Calculated properties

HSE12 predicts that Ba2HfO4 [Pbam] has a calculated band gap of 4.86 eV. HSE06 hybrid DFT gives hexagonal ScCu$_2$Ga$_3$ [P6/mmm] (remark: without LO-TO splitting) a highest zone-center phonon of 308 cm⁻¹. PBEsol+DMFT gives Mn4S3Te [Cm] (on the lattice of Cd4S3Te) a largest lasting moment of a d shell in the paramagnet of 4.865 μB and a largest instantaneous moment of a d shell of 4.879 μB. MACE-MPA-0 (machine-learned potential) gives RbO [Immm] a volume of 23.1 Å³ per atom. r2SCAN meta-GGA gives triclinic Ga$_4$Se$_3$S$_5$ [P1] (ε$_{biax}$ = +1.2% in the (001) plane) (remark: without LO-TO splitting) a highest zone-center phonon of 404 cm⁻¹. GGA-PBEsol predicts that orthorhombic CoNiPd [Imm2] has a density of states within about 0.2 eV of the Fermi level of 0.917 states/eV per atom, a mean Fermi velocity of 3.199 10⁵ m/s, a spin polarisation near the Fermi level of -68.52 %, a shear modulus (Hill average) of 95.79 GPa, a Young's modulus (Hill average) of 250.7 GPa and a largest spin moment on one atom of 1.900 μB. GGA-PBEsol gives trigonal MoAlSi [P3$_2$12] a resistivity from phonons at 300 K (in the basal plane) of 62.41 μΩ cm, a resistivity from phonons at 300 K (along c) of 26.14 μΩ cm, an electron-phonon coupling constant λ of 0.360 and an electrons' mean free path at 300 K of 4.759 nm. DSH+SOC predicts that orthorhombic LuTaN$_2$O [Ima2] (fixed LaTaN$_2$O cell) has a calculated smallest direct gap of 2.957 eV. r²SCAN+D3(BJ) gives cubic Zn [Fm$\bar{3}$m] (remark: doubtful) a mean Fermi velocity of 14.06 10⁵ m/s and an energy relative to the hcp structure of 42.08 meV/atom. DD-RSH-CAM gives rhombohedral CsNa$_2$LaI$_6$ [R3] a calculated band gap of 5.75 eV. HSE12s predicts that trigonal Ga$_2$AlAsSb$_2$ [P3m1] (fixed Ga$_2$AlPSb$_2$ cell) has a calculated band gap of 0.32 eV. r2SCAN meta-GGA gives BeZn2CdS4 [P-42m] a lattice constant a of 5.414 Å, a lattice constant c of 5.314 Å, a density of 4.056 g/cm³ and a mean distance to the nearest neighbour of 2.246 Å. optPBE-vdW predicts that tetragonal TaNbIr$_4$Al$_6$ [I4/mmm] has a formation energy of -0.73 eV per atom. Measurements on AlCu3 (phase not stated) find a formation enthalpy of -16.8 kcal/mol (298 K). rSCAN gives L12 AlCu$_3$ a formation energy of -0.18 eV per atom. LAK predicts that Pb4Mg2S3Se3 [C2/m] (remark: doubtful: it includes the strain energy of another functional's geometry) has a formation energy of -0.92 eV per atom. r2SCAN meta-GGA predicts that orthorhombic Ni$_5$Ge [Cmmm] has a magnetic moment of 0.35 μB per atom.